DFT results

substitutional molybdenum on an tantalum site in a-TaC, site-averaged / DFT-r2SCAN (remark: not checked against measurements; a learned potential made the glass) / substitution energy with bulk Mo and bulk Ta as reference states 0.91 eV
substitutional H on one Si site 1.4 Å below the Si-terminated NiSi2(111) surface, H sits at the side of the vacancy, whose formation is included / RPBE on rescaled rev-vdW-DF2 geometries (remark: the same calculation in rev-vdW-DF2 missed its lab check on pure metals) / substitution energy (H taken from gaseous ½ H2, Si returned to solid Si) 1.56 eV / segregation energy ΔE_seg referenced to a like site 4.6 Å beneath the surface (negative values favour this site) 0.42 eV
Mg_Al defect in the topmost plane of the Al-terminated (110) surface of Al3Ti / rev-vdW-DF2 (remark: this method missed its lab check on pure metals) / substitutional formation energy E_form (Mg supplied by solid magnesium, Al removed to solid aluminum) 0.32 eV / segregation energy ΔE_seg referenced to a like site 5.4 Å beneath the surface (negative values favour this site) -0.77 eV
single As-for-W substitution 3.1 Å under the terminating Si plane of tetragonal WSi2(112), As displaced from the lattice site after relaxation / BEEF-vdW on rescaled rev-vdW-DF2 geometries (remark: the same calculation in rev-vdW-DF2 missed its lab check on pure metals; metastable, as a structure with a displaced host atom lies lower) / reaction energy of As-for-W substitution by AsH3 gas, with 3/2 H2(g) and solid W as by-products 3.00 eV / segregation energy ΔE_seg referenced to a like site 5.1 Å beneath the surface (negative values favour this site) -0.70 eV